Simulation summary

Within PBEsol, GeSi5 (P-1) is found to have a computed largest energy gap near the Fermi level of 0.456 eV and a computed ε(lowest unoccupied) − ε(highest occupied) of 0.456 eV.

ZrSn3S8 (R-3m) was studied in PBE0@PBE, where its computed largest energy gap near the Fermi level equals 2.275 eV and its computed ε(lowest unoccupied) − ε(highest occupied) equals 2.275 eV.

Substitutional sulfur on the nitrogen site (S_N) (site 4 of 8) in GeSi2N4 (Pm) (x_S = 12.5%) was studied in PBE, where its computed largest energy gap near the Fermi level equals 2.587 eV and its computed ε(lowest unoccupied) − ε(highest occupied) equals 0.000 eV.

A neutral native aluminum interstitial (Al_i) in YGa4AlN6 (Cm) (36-atom host supercell) was studied in AM05, where its computed largest energy gap near the Fermi level equals 1.201 eV and its computed ε(lowest unoccupied) − ε(highest occupied) equals 0.000 eV.